Simulation summary

- tetragonal GaIr$_{2}$LaTi (I$\bar{4}$m2), (100) slab, 4.1 Å film: optB88-vdW vacuum work function 3.2 eV
- orthorhombic BiInMg$_{2}$ (Pmmn), (100) slab, 10.5 Å film: DFT-PBEsol vacuum work function 3.7 eV
- hexagonal GeZr$_{2}$ (P$\bar{6}$2m), (10$\bar{1}$0) slab, 19.2 Å film: DFT-PBEsol vacuum work function 3.7 eV
- tetragonal Ca$_{5}$GaZn$_{4}$ (P4/mmm), (101) slab, 14.2 Å film: DFT-r2SCAN vacuum work function 3.2 eV
- orthorhombic Ca$_{3}$Rh (Pnma), (100) slab, 7.6 Å film: DFT (LDA) vacuum work function 1.6 eV
- TiMn2Ga5 (I4/mmm), (100) surface, 3.8 Å film: DFT-r2SCAN (remark: doubtful) vacuum work function 4.4 eV
- Al$_{2}$Ir$_{2}$La, film with its surfaces parallel to the (100) planes, about 8 Å thick (on the ordered crystal's own axes), with In for the outermost Al: DFT-r2SCAN vacuum work function 3.9 eV
- ZrIr2Si (Cmcm), (001) surface, 3.4 Å film: vdW-DF vacuum work function 3.5 eV
- hexagonal CoRu$_{3}$ (P6$_{3}$/mmc), (0001) slab, 6.2 Å film: DFT-r2SCAN vacuum work function 5.1 eV
- orthorhombic MoSiTa (Ima2), (010) slab, 6.0 Å film: DFT-PBEsol vacuum work function 4.1 eV
- WP4 (C2/c), (001) surface, 10.9 Å film: DFT-PBEsol vacuum work function 5.0 eV
- Zr2NbSe6, As substituting for Se (next to 1 Nb and 2 Zr) in a sheet, 1 in 18: DFT-PBEsol vacuum work function 5.2 eV
- Sc2Co3Al, (10-10) film, about 9 Å thick (on the ordered crystal's own axes): HSE12s (remark: doubtful) vacuum work function 3.2 eV
- NiCu3 (Pmmn), (001) surface, 8.6 Å film: r2SCAN+rVV10 vacuum work function 5.0 eV
- tetragonal Au$_{4}$RhY$_{5}$ (P4/mmm), (110) slab, 9.9 Å film: HISS vacuum work function 3.4 eV
- Pt$_{2}$W, film with its surfaces parallel to the (010) planes, about 8 Å thick: DFT-r2SCAN vacuum work function 5.2 eV